Simulation summary

## MoBr3 adsorbed on Mo(321)
RPBE//rev-vdW-DF2 results
remark: the same calculation in rev-vdW-DF2 missed its lab check on binding energies; some starts fell apart, so it may be short-lived
Gibbs free energy change on adsorption (harmonic) at 200 °C and 10 Pa: -2.65 eV
Gibbs free energy change on adsorption (harmonic) at 300 °C and 10 Pa: -2.36 eV
Gibbs free energy change on adsorption (harmonic) at 400 °C and 10 Pa: -2.07 eV